When the AsSbSc2(110) surface [P4/mmm, No. 123] (14.0 Å thick film) is calculated with HSE06 (remark: doubtful: it includes the strain energy of another functional's geometry), the surface energy is 0.56 J/m².
We ran PBEsol on the La2NTe(100) surface [P4/nmm, No. 129] (9.4 Å thick film) and found that its surface energy is 0.72 J/m².
We ran r²SCAN on the Al3CrLa2(10-10) surface [P63/mmc, No. 194] (4.9 Å thick film) and found that its surface energy is 0.95 J/m².
When the (10-10) surface of RhAl2 [P-62m] (18.4 Å film) is calculated with r2SCAN+SOC, the surface energy is 1.86 J/m².
We ran HSEsol on the (100) surface of PtNi8 [I4/mmm] (11.2 Å film) (remark: doubtful: it includes the strain energy of another functional's geometry) and found that its surface energy is 1.80 J/m².
We ran PBEsol on the Al3NiY(010) surface [Pnma, No. 62] (6.0 Å thick film) and found that its surface energy is 1.66 J/m².
We ran HSE06 on the (010) surface of Au6Ag2In [C2/m] (6.3 Å film) (remark: doubtful: it includes the strain energy of another functional's geometry) and found that its surface energy is 0.89 J/m².
We ran PET-MAD-S 1.6 (machine-learned potential) on the Sc6SeTe2(010) surface [C2/m, No. 12] (5.7 Å thick film) and found that its surface energy is 1.13 J/m².
When the Mo5Nb4Ti(110) surface [P4/mmm, No. 123] (9.0 Å thick film) is calculated with HSE06 (remark: doubtful: it includes the strain energy of another functional's geometry), the surface energy is 2.68 J/m².
We ran r2SCAN+D3(BJ)-ATM on the BaF4H2O2Te(100) surface [Pmn21, No. 31] (16.4 Å thick film) and found that its surface energy is 0.30 J/m².
We ran r2SCAN+SOC on the Au3Cu7(100) surface [C2/m, No. 12] (6.6 Å thick film) (remark: doubtful: it includes the strain energy of another functional's geometry) and found that its surface energy is 1.50 J/m².
We ran PBEsol on the chalcopyrite silver gallium sulfide(110) surface [I-42d, No. 122] (12.0 Å thick film) and found that its surface energy is 0.42 J/m².
We ran HSEsol+SOC on the (101) surface of MgTaN2 [I41/amd] (3.8 Å film) (remark: doubtful: it includes the strain energy of another functional's geometry) and found that its surface energy is 2.66 J/m².
When the (100) surface of ZrNi2Al5 [I4/mmm] (4.0 Å film) is calculated with SG4 (remark: doubtful: it includes the strain energy of another functional's geometry), the surface energy is 2.05 J/m².
When a (001)-oriented surface of VOF (vanadium(III) oxyfluoride) [P41212, No. 92] (6.1 Å thick film) is calculated with MACE-MPA-0 (machine-learned potential), the surface energy is 1.39 J/m².
We ran HSE06 on the (100) surface of ZrIr2In [I4/mmm] (8.6 Å film) (remark: doubtful: it includes the strain energy of another functional's geometry) and found that its surface energy is 2.17 J/m².